Task: estimate the Stillinger-Weber (force field) result for cinnabar-type CdTe in P3121.
Answer: lowest zone-centre optic mode frequency (negative when imaginary) 16.74 cm⁻¹

Task: estimate the MACE-MPA-0 (machine-learned potential) result for Co3Ni2PdPt6 in P-1.
Answer: elastic Debye temperature θD 332.9 K

Q: What does vdW-DF-cx give for Ba2CuMoN in P4/mmm?
A: The formation energy from the elements is -0.10 eV atom⁻¹.

Q: What does r2SCAN+rVV10 give for AlGaO8Sb2 in P2?
A: The theoretical bandgap is 2.69 eV.

Q: What does GW (G0W0 from HSE06) give for Ag2ClI in P4/mmm?
A: The theoretical bandgap is 2.14 eV.

Q: What does GGA-PBEsol give for calcium fluoroberyllate (CaBeF4) in I41/a (+1.8% shear strain between [110] and [001])?
A: The static dielectric constant κ is 7.6.

Q: What does DD-RSH-CAM give for LuRbO2 in R-3m?
A: The theoretical bandgap is 3.15 eV.

Task: estimate the GGA-PBEsol result for C2NbSiW2 in Amm2.
Answer: lowest zone-centre optic mode frequency (negative when imaginary) 83.31 cm⁻¹

Task: estimate the PET-OMAD-S (machine-learned potential) result for BrPb4SbSe2 in I4/mmm.
Answer: GH 15.20 GPa, VRH Young's modulus 40.64 GPa, elastic constant C11 97.78 GPa, elastic constant C12 16.37 GPa, elastic constant C13 9.84 GPa and elastic constant C33 106.0 GPa

Q: What does r²SCAN give for GeSi4Sn3 in Cm (-1% uniaxial strain along [100])?
A: The longest Sn–neighbour distance in the first coordination sphere is 2.726 Å and the ⟨ε⊥⟩ is 0.218 %.

Task: estimate the GGA-PBEsol result for MgZn3S3Te in P3m1.
Answer: volume 22.1 Å3/atom

Task: estimate the EAM (force field) result for AgAuCu3 in C2/c.
Answer: volume 14.2 Å3/atom

Task: estimate the r²SCAN result for Tl2HgSiSe4 in I-42m (+3% biaxial strain in the (100) plane).
Answer: ΔE vs. the undeformed cell 8.651 meV per atom and average of the two in-plane principal stresses (tension taken as positive) 1.610 GPa

Task: estimate the PET-OMAD-S (machine-learned potential) result for AlIn3Ta6Zn2 in I4mm.
Answer: elastic constant C44 95.98 GPa and νH 0.359

Task: estimate the r²SCAN result for In2P2S2SeTe5 in P1 (remark: doubtful).
Answer: static dielectric constant κ 12.5

Task: estimate the r2SCAN+D4 result for AlGaIn3P5 in R3m (remark: doubtful: it includes the strain energy of another functional's geometry).
Answer: formation energy from the elements -0.43 eV atom⁻¹

Task: estimate the GGA-PBEsol result for O7Sb2Zn2 in C2/c.
Answer: volume 14.3 Å3/atom

Task: estimate the evGW@r2SCAN result for As2CaRb2Sr in P-4m2.
Answer: theoretical bandgap 2.32 eV

Q: What does PET-OMat-S (machine-learned potential) give for Lu3Pd6Ag2Au in C2/m?
A: The S-wave velocity of the polycrystalline material is 2.020 km/s and the elastic Debye temperature θD is 259.2 K.

Q: What does HSE give for SrAl2SnSi in I4mm (remark: doubtful: it relaxed to a cell whose proportions differ from the given one's by over 8%)?
A: The formation energy from the elements is -0.22 eV atom⁻¹.

Task: estimate the LDA result for BNbO4 in F-43m (remark: without LO-TO splitting).
Answer: ω_max(Γ) 1139 cm⁻¹

Q: What does BEEF-vdW give for Ca3MgO4 in Cmmm (-0.8% uniaxial strain along [001])?
A: The ΔE vs. the undeformed cell is 0.527 meV per atom and the stress along the uniaxial loading direction (positive for tension) is -1.432 GPa.

Q: What does optB86b-vdW give for AlAuMg2Pd in C2/c (remark: doubtful: it includes the strain energy of another functional's geometry)?
A: The mixing enthalpy with respect to Immm Mg2Pd2Al and Immm Mg2Au2Al is -16.82 meV per atom.

Q: What does MS0 give for AsCaCdSbSr in Cmc21 (+1% uniaxial strain along [100])?
A: The theoretical bandgap is 0.84 eV.

Task: estimate the rev-vdW-DF2 result for AgAlLaY in F-43m.
Answer: volume 26.2 Å3/atom

Q: What does PET-MAD-S 1.6 (machine-learned potential) give for GeLa4Ru4Si3 in I4mm (at 1.5 GPa)?
A: The lowest zone-centre optic mode frequency (negative when imaginary) is 77.02 cm⁻¹.

Q: What does PET-OMat-S (machine-learned potential) give for SnTaTi2 in Cmcm?
A: The compression modulus is 131 GPa.

Task: estimate the PET-OMAD-S (machine-learned potential) result for BaCuGe2Pt in I-4m2.
Answer: lowest zone-centre optic mode frequency (negative when imaginary) -26.65 cm⁻¹

Q: What does GGA-PBEsol give for AlCuTi2 in Pmmm?
A: The compression modulus is 129 GPa.

Q: What does MACE-MPA-0 (machine-learned potential) give for MgHgZnTe3 in Imm2?
A: The volume is 33.8 Å3/atom.

Task: estimate the r²SCAN result for CaGeN in P4/nmm (remark: without LO-TO splitting).
Answer: ω_max(Γ) 751 cm⁻¹

Task: estimate the GGA-PBEsol result for AgTi in Pmma.
Answer: D(E) averaged from about 0.2 eV below to about 0.2 eV above EF 1.123 states/eV per atom, mean magnitude of the group velocity on the Fermi surface 3.013 10⁵ m/s, spin polarization near the Fermi level -5.12 % and maximum site-projected spin moment 0.357 μB